formula  symmetry  case  theory  remark  result
orthorhombic MgAuAg3(010) slab  Cmcm  10.4 Å thin film  r2SCAN meta-GGA  -  surface energy σ 1.05 J m-2
Ir3Si  -  (101) film, about 11 Å thick, with Pt for the outermost Ir  r2SCAN meta-GGA  -  WF 5.18 eV
tetragonal Tl2HgSiSe4  I-42m  -  HSE06 hybrid DFT  -  computed bandgap energy 1.46 eV
CrB-type YGe  Cmcm  (110) surface, 15.8 Å film  HSE12s+SOC  doubtful: it includes the strain energy of another functional's geometry  surface energy σ 1.62 J m-2
monoclinic AgCu3Au4Sn4(010) slab  C2/m  19.6 Å thin film  r2SCAN meta-GGA  -  surface energy σ 0.82 J m-2
tetragonal La2RuPt3As4  P-4m2  -  r2SCAN meta-GGA  -  electronic DOS in a window of about ±0.4 eV centered on the Fermi energy 0.483 states/eV per atom
CsCl-type CaHg(110) slab  Pm-3m  10.5 Å thin film  GGA-PBEsol  -  electronic DOS in a window of about ±0.2 eV centered on the Fermi energy 0.706 states/eV per atom
rhombohedral Sc2Pd2Sn  R-3m  V(Sn)^0, calculated in a cell of 35 atoms  HSE06 hybrid DFT  -  electronic DOS in a window of about ±0.4 eV centered on the Fermi energy 0.297 states/eV per atom